a bilayer of WSiGeN4 (N-Ge-N-W-N-Si-N from the bottom) on MoSi2N4 midway between AbBcBbA BcCaCcB and AbBcBbA CaAbAaC stacking, sites lettered from the bottom, anions in capitals, strained to a common lattice by HSE06-D3(BJ) on r2SCAN+rVV10 geometries (remark: not checked against measurements; sensitive to the layer spacing, which this method didn't relax) => total energy relative to AbBcBbA BcCaCcB stacking 21.63 meV per unit cell
parallel bilayer MoSi₂N₄, stacking halfway between AbBcBbA BcCaCcB and AbBcBbA CaAbAaC (sites lettered from the bottom, anions in capitals), strain: -2% biaxial, stacking order: bottom → top, anions: uppercase by optB86b-vdW (remark: not checked against measurements) => total energy relative to AbBcBbA BcCaCcB stacking 9.79 meV per unit cell, spacing of the atomic planes bounding the van der Waals gap 3.062 Å